Calculated properties

Compound  Space group  Theory  R(450 nm) [%]  R(550 nm) [%]  R(633 nm) [%]  R(650 nm) [%]
BaNi3  P63/mmc  DFT-r2SCAN  49  54  56  56